- Mg2Hg4Se3S3 (P1): optB86b-vdW average electron effective mass 0.07 m0
- KAg2Cl3 (Immm): SCAN0 computed minimum direct band gap 4.688 eV
- CsNaZrF6 (P312): GGA-PBEsol theoretical density 3.207 g/cm^3, average nearest-neighbour interatomic distance 2.158 Å, a 5.915 Å, average Na-site bond length (6 nearest neighbors) 2.318 Å
- SrSnPbTe3 (Imm2): DFT-LDA (remark: doubtful) harmonic mean of the directional hole effective masses 0.159 m0
- ordered In0.25Al0.75P0.5Sb0.5 (Cm): DFT-LDA atomic volume 25.2 A^3/atom
- SrInO6I (P312): B3LYP (remark: without LO-TO splitting) highest Γ-point phonon frequency 688 cm-1
- SbAsOS2 (Cmc2_1): rVV10 heat of formation -0.59 eV atom⁻¹
- cubic BaFeO3 (Pm-3m), at 6 GPa: OFR2 density of states N(E) averaged over approximately EF ± 0.2 eV 0.225 states/eV per atom, spin polarization P close to the Fermi level -25.19 %, highest spin moment of any atom 2.819 μ_B
- Cu4HgO5 (I4/m): MACE-MPA-0 (machine-learned potential) atomic volume 10.7 A^3/atom
- Ba2HgO3 (R-3m): r2SCAN meta-GGA (remark: doubtful: two programs disagree under PBEsol) average electron effective mass 0.83 m0
- BeCuGaSe3 (Cm): r2SCAN+SOC atomic volume 20.2 A^3/atom
- MoCo (P4/mmm), on the lattice of MoIr: optB88-vdW wavenumber of the lowest-lying optical phonon at the Brillouin zone centre (negative if imaginary) 97.25 cm-1
- Mg2LaZnP3 (P6_3/mmc): GGA-PBEsol θD from the mean sound velocity 366.2 K
- RbTaSCl4 (C2), +1% biaxial strain in the (010) plane: GGA-PBEsol static relative permittivity 8.3
- B2NP (P-4m2), -1% uniaxial strain along [001]: r2SCAN+D4 computed minimum direct band gap 0.648 eV
- AgIn3Sb2Te2 (P-4m2): HISS+SOC computed minimum direct band gap 0.537 eV, harmonic mean of the directional hole effective masses 0.095 m0